DFT results

At the r2SCAN meta-GGA level, Zn$_6$FeSc$_2$ (C2/m) shows an elastic constant (C44) of 40.9 GPa, an elastic constant (C55) of 29.3 GPa, an elastic constant (C66) of 45.5 GPa, an elastic constant (C15) of -26.3 GPa, an elastic constant (C25) of 18.4 GPa and an elastic constant (C35) of 7.0 GPa.

At the r2SCAN+rVV10 level, C$_{10}$H$_{11}$FINO$_2$ (P$\bar{1}$) shows a nearest neighbours (H–N) of 1.01 Å, a nearest neighbours (C–H) of 1.08 Å, a nearest neighbours (C–O) of 1.21 Å, a nearest neighbours (C–F) of 1.35 Å, a nearest neighbours (C–C) of 1.38 Å and a nearest neighbours (C–N) of 1.38 Å.

At the r2SCAN meta-GGA level, La2NiPdZn4 (Amm2) shows a mean interband ε2 from 800 to 2500 nm of 32.

At the r2SCAN+U level, NiBaB$_2$O$_5$ (P1) shows a volume of 13.1 Å³/atom.